3R-molybdenum disulphide [No. 160], gallium atom occupying a molybdenum lattice site by DD-RSH-CAM → dNN(Ga–S) at q = -3 2.42 Å, off-center displacement of Ga (charge state -3) 0.01 Å